Computed values

| Crystal | System | Theory | Remark | NQCC C_Q for ¹⁷O [MHz] |
|---|---|---|---|---|
| amorphous InGaZnO4 of low density (4.75 g/cm³) | O atom (bonded to 1 Ga and 2 Zn; 3.13 Å from the defect) at an O vacancy holding two H (charge 0; as two H on metals; the missing O was bonded to 1 In, 1 Ga and 1 Zn; nearest metals Ga at 2.0 Å, Zn at 2.2 Å, In at 2.2 Å, Ga at 3.0 Å and Zn at 3.7 Å) | LAK on r²SCAN geometries | such values missed their lab check; a learned potential made the glass | 5.09 |